## PtPdCo2Si4 (Pm), -1% uniaxial strain along [010]
PBE results
a-axis lattice constant: 5.323 Å
unit-cell parameter b: 3.383 Å
lattice constant c: 5.960 Å
calculated density: 8.228 g/cm³
⟨dNN⟩: 2.325 Å
shortest Pt–neighbor distance in the first coordination shell: 2.435 Å

## SnSe2, sheet
HSEsol results
ionization potential: 6.64 eV

## SiC (P3m1, No. 156)
HSE06@PBE results
computed band gap: 2.67 eV
expt.: SiC (6H, P63mc): band gap 3.02 eV

## Mn2P2O7 (C2/m, No. 12), C2 starting geometry
r2SCAN results
remark: not the ground state
largest atomic spin magnetic moment: 4.566 μB